DFT results

1. ordered Al0.25In0.75O (Amm2, No. 38): B3PW91 energy of mixing ΔE_mix (reference states: InO and AlO, both in space group I4/mmm) -17.37 meV per atom